{"formula": "wurtzite CdSe", "sg": "P63mc", "experiment": "band gap 1.74 eV (300 K)", "xc": "SCAN", "theoretical smallest valence-to-conduction band separation at the same k-point [eV]": 0.98}